Computed values

A Zn atom (bonded to 4 O; 4.00 Å from the defect) at an O vacancy (charge 0; the missing O was bonded to 1 In, 1 Ga and 1 Zn; nearest metals Zn at 1.6 Å, Ga at 1.8 Å, In at 2.5 Å, Zn at 2.6 Å and In at 3.1 Å) in InGaZnO4 (amorphous, low density, 5.24 g/cm³) was studied in DFT (r2SCAN) (remark: such values missed their lab check; a learned potential made the glass; the sign means little, as η is near 1), where its ⁶⁷Zn quadrupole coupling C_Q (eQV_zz/h) equals -23.0 MHz and its quadrupolar asymmetry parameter η_Q equals 0.92.